cubic Fe4LaSb12 (Im-3) was studied in GGA-PBE (remark: doubtful), where its density of states within about 0.4 eV of the Fermi energy equals 0.361 states/eV per atom and its spin polarization P close to the Fermi level equals -19.22 %.
Experimentally, bulk GaP (F-43m) has a band gap of 2.26 eV (approximate). the (110) cubic gallium(III) phosphide surface (9.7 Å film) was studied in WC, where its calculated band-gap energy equals 1.02 eV.
monoclinic GeRu2Si (P21) was studied in GGA-PBE, where its lattice parameter a equals 4.807 Å, its lattice parameter b equals 4.816 Å, its unit-cell parameter c equals 4.824 Å, its D_calc equals 9.006 g/cc, its average nearest-neighbor distance ⟨dNN⟩ equals 2.432 Å and its interaxial angle β in the conventional cell equals 90.97 deg.
the (110) zinc blende GeSi surface (6.0 Å film, hydrogen-capped) was studied in RPBE, where its ionization energy equals 4.74 eV.
Within GGA-PBEsol, tetragonal InN3ScY (I4mm) is found to have a bulk modulus B0 of 180 GPa.
Within GGA-PBE, the (11-20) trigonal AlGa2P3 surface (P3m1) (7.8 Å film) is found to have an ionization energy of 5.51 eV.
The (10-10) surface of wurtzite ZnTe (P63mc) (14.8 Å film) was studied in GGA-PBEsol, where its average nearest-neighbor distance ⟨dNN⟩ equals 2.587 Å, its distance between the top and bottom atomic planes of the slab equals 12.79 Å and its closest atom–atom distance equals 2.511 Å.
Within HSE06@PBE, monoclinic NaLiCO3 (lithium sodium carbonate) (C2/m) is found to have a calculated band-gap energy of 6.00 eV.
The neutral Te vacancy (next to 3 Ga) in trigonal GaInSeTe (P3m1) (32-atom cell) was studied in PBE+D3(BJ), where its average displacement of first-nearest-neighbor atoms away from the defect site equals -0.243 Å and its largest atomic shift in the host crystal equals 0.250 Å.
As measured, La (P63/mmc) has a work function of 3.3 eV (value at 0 K). the (0001) dhcp lanthanum surface (P63/mmc) (15.2 Å film) was studied in revPBE, where its vacuum work function equals 3.02 eV.
A (001) film of MgCuAl2 (about 7 Å thick) was studied in GGA-PBE, where its density of states within about 0.2 eV of the Fermi energy equals 0.474 states/eV per atom.
Within HSE06@PBE, rhombohedral MgO6Si2Zn (R3) is found to have a calculated band-gap energy of 6.28 eV.
Within PBE+D3(BJ), triclinic S5Se3W4 (P1) is found to have a lattice parameter a of 3.201 Å, a lattice parameter b of 5.533 Å and a unit-cell parameter c of 12.82 Å.
zinc blende indium(III) antimonide was studied in GGA-PBE (remark: doubtful), where its Γ-point frequency of the computational cell's topmost phonon branch equals 161.1 cm^-1.
A neutral H vacancy (4-fold site) in LaScH4 (R-3m) (24-atom cell) was studied in LDA, where its density of states within about 0.4 eV of the Fermi energy equals 0.360 states/eV per atom.
Within PET-OMAD-S (machine-learned potential), hexagonal MgSnN2 (magnesium tin nitride) (P-6m2) is found to have a V/N of 13.0 Å3/atom.